Computed values

## rhenium occupying one zirconium site in a single layer of β-ZrNCl in vacuum
r²SCAN+rVV10 results
remark: depends on the cell's size; the carrier is lower when delocalised; such values missed their lab check
transition level ε(−2/−1) measured from the VBM: 3.43 eV
transition level ε(−2/−1) measured down from the CBM: -1.24 eV
position of the -1/-2 defect transition level relative to E<sub>vac</sub>: -3.52 eV